DFT results

crystal & symmetry & case & theory & lowest optical phonon at the zone centre (negative if imaginary) [cm⁻¹] \\
\hline
AuAg2Zn & P4/mmm & on the lattice of AuCu2Zn & PET-OMat-S (machine-learned potential) & 123.9 \\